We ran r2SCAN on the SnVNi2(100) surface [C2/m, no. 12] (top layer Ni, then Sn and Ni and, on the other side, top layer V, then Ni) and found that its mean surface excess energy per unit area is 1.71 J/m2 and its mean tensile surface stress averaged over in-plane directions is 0.6 N/m.

When YHIBr [R3m, no. 160] is calculated with HSE06, the calculated band gap energy Eg of the free-standing monolayer is 4.35 eV.

When C8H4MnO4 [P2/c, no. 13] is calculated with HSE06, the calculated band gap energy Eg of the free-standing monolayer is 3.46 eV.

When the point defect Li_i in potassium metaphosphate [P21/c, no. 14] (Δμ at the growth limit of lowest defect ΔHf) is calculated with r2SCAN with HSE06 band edges (remark: further charges may be stable), the defect formation energy at the valence band maximum (q = +1) is -3.13 eV.

We ran r2SCAN+rVV10 with HSE06 band edges on the point defect Se_i in antifluorite disodium selenide (remark: further charges may be stable) and found that its zero-phonon energy for hole capture at a centre of charge -1 is 2.34 eV, its dFC (hole capture, initial charge state -1) is 1.42 eV, its free-to-bound emission peak (radiative hole capture, initial q = -1) is 0.91 eV and its FWHM at 300 K of the luminescence from hole capture by a centre of charge -1 is 0.64 eV.

We ran r2SCAN+rVV10 on C16H20CuMo6N6O22 [P-1] and found that its exfoliation energy is 37.2 meV Å⁻², its exfoliation energy is 41 meV atom⁻¹, its exfoliation energy of the unrelaxed monolayer is 44.8 meV Å⁻² and its monolayer ionization energy is 4.37 eV.

We ran r2SCAN with HSE06 band edges on the point defect Tb_Rb in rubidium dihydrogen phosphite [P21/c, no. 14] (defect on 4e at 0.05, 0.02, 0.23, at the chemical potentials of the phases the host would decompose to) (remark: further charges may be stable) and found that its defect formation energy at the valence band maximum (q = +2) is -5.50 eV, its defect formation energy at the valence band maximum (q = +1) is 0.35 eV and its defect formation energy at the valence band maximum (q = 0) is 4.38 eV.

We ran HSE06 on the point defect Ni_Zn in Zn4KP3 [R-3m, no. 166] (6c position, (x, y, z) = (0, 0, 0.2)) and found that its (-1/-2) CTL above the VBM is 1.11 eV and its (-1/-2) CTL below the CBM is 0.08 eV.

We ran r2SCAN with HSE06 band edges on the point defect O_i in Hf3Ba4O10 [I4/mmm, no. 139] and found that its (0/-2) CTL above the VBM is 2.44 eV and its (0/-2) CTL below the CBM is 2.75 eV.

When a substitutional vanadium impurity at the tin site in SnBaS3 [Pnma, no. 62] (Δμ at the growth limit of lowest defect ΔHf) is calculated with r2SCAN+rVV10 with HSE06 band edges, the defect formation energy at the valence band maximum (q = +1) is -0.09 eV, the defect formation energy at the valence band maximum (q = 0) is 0.44 eV, the defect formation energy at the valence band maximum (q = -1) is 1.61 eV and the defect formation energy at the valence band maximum (q = -2) is 3.49 eV.

When the TaS5(012) surface [P21/m, no. 11] (top layer a half-occupied layer of S, then S, Ta, S, S, S, a half-occupied layer of S and S) is calculated with r2SCAN+rVV10, the perpendicular relaxation of the outermost sulfur atoms away from the slab's central plane is 0.27 Å.

We ran r2SCAN+U+rVV10 on the (010) surface of MnInF3 [P-1] (ending in 2 F over Mn) and found that its scalar surface stress ½ Tr f (positive if tensile) is 1.0 N/m.

We ran r2SCAN on a random alloy of MnAl0.5Mg0.5Ge [P4/nmm, no. 129] and found that its mean magnitude of ms(Mn) inside atomic spheres is 3.43 μB.

When F on O's site in Hf2ON2 [I4/mmm] (in the growth that favours it most) is calculated with r2SCAN with HSE06 band edges, the defect formation energy at the valence band maximum (q = +1) is -1.39 eV, the defect formation energy at the valence band maximum (q = 0) is 1.60 eV and the defect formation energy at the valence band maximum (q = -1) is 5.12 eV.

When the point defect Ni_Zn in ordered ZnSe0.75S0.25 [R3m, no. 160] (3a position (0, 0, 0.25), optimal growth conditions for forming this defect) is calculated with r2SCAN with HSE06 band edges, the defect formation energy at the valence band maximum (q = +2) is 0.84 eV, the defect formation energy at the valence band maximum (q = +1) is 0.20 eV, the defect formation energy at the valence band maximum (q = 0) is 0.43 eV, the defect formation energy at the valence band maximum (q = -1) is 2.28 eV and the defect formation energy at the valence band maximum (q = -2) is 5.48 eV.

When the point defect Ti_i in MgTi2O10P2 [P21/c, no. 14] is calculated with HSE06, the (+4/+3) CTL above the VBM is 1.81 eV, the (+4/+3) CTL below the CBM is 3.26 eV, the (+3/+2) CTL above the VBM is 2.46 eV and the (+3/+2) CTL below the CBM is 2.61 eV.